First-principles data

Compound  Space group  Method  Calculated band gap Eg [eV]
hafnium aluminum phosphide Hf6AlP2  Fddd  r2SCAN+rVV10  0.0